Computed values

## Na5MgSnSb (P-6m2)
r2SCAN+rVV10 results
volume per atom: 27.9 Å3/atom

## ZnC2PH6Cl (Cmc21)
r2SCAN+rVV10 results
volume per atom: 12.5 Å3/atom

## AgPH2Se2 (C2/m)
rev-vdW-DF2 results
volume per atom: 18.5 Å3/atom

## GaB2F7 (P1)
r2SCAN+D4 results
volume per atom: 13.5 Å3/atom